First-principles data

| formula | symmetry | case | functional | result |
|---|---|---|---|---|
| monoclinic Sc2GeSiO7 | #8 | +1.6% biaxial strain in the (001) plane, other dimensions held | PBEsol | energy relative to the unstrained cell 5.953 meV/atom; mean in-plane stress, positive in tension 4.905 GPa |
| MgZnO2 | P3m1 | -0.5% biaxial strain in the (0001) plane | PET-OMat-S (machine-learned potential) | energy relative to the unstrained cell 0.363 meV/atom; mean in-plane stress, positive in tension -0.959 GPa |
| InGa2As3 | Imm2 | +1% biaxial strain in the (010) plane | PBE | energy relative to the unstrained cell 1.730 meV/atom; mean in-plane stress, positive in tension 1.142 GPa |
| monoclinic Sn2GeSi5 | #8 | +1.6% uniaxial strain along [001] | GFN1-xTB (tight binding) | energy relative to the unstrained cell 1.226 meV/atom; uniaxial stress, positive in tension 1.040 GPa |